Simulation summary

LDA predicts that Cl₆MgTi [P3] (remark: doubtful: it includes the strain energy of another functional's geometry) has an E_form of -1.86 eV atom⁻¹. PBEsol gives CaMgW4O10 [Amm2] an E_form of -1.97 eV atom⁻¹. MACE-MPA-0 (machine-learned potential) predicts that SnSeTe [I212121] has an E_form of -0.22 eV atom⁻¹. r²SCAN gives Ag₂BaCuF₈ [I-4] an E_form of -2.11 eV atom⁻¹.